First-principles data

Compound	Symmetry	System	measured	Theory	Calculated band gap [eV]
HgNa2O2	#139	-3% biaxial strain in the (001) plane	-	HSE06@PBE	3.0
KF	Fm-3m	+3% biaxial strain in the (001) plane, other dimensions held	unstrained KF (rock salt, Fm-3m): band gap = 10.8 eV (mostly low-temperature values)	PBE0@PBE	8.8
Zr3CN2	P-3m1	-	-	PBEsol	0.0
Al2N3Sc	#156	+1% uniaxial strain along [0001]	-	PBE0	4.9
famatinite-type Ga3InP4	#121	on the lattice of InAl3P4	-	HSE06@PBE	2.1
CsCl-type RhIn	Pm-3m	-	-	r2SCAN	0.0
InAl3Sb4	P-43m	-	-	GW (G0W0 from PBE)	1.4
zinc blende BeSe	#216	-	band gap = 4.3 eV (adamantine, 300 K)	AM05	2.5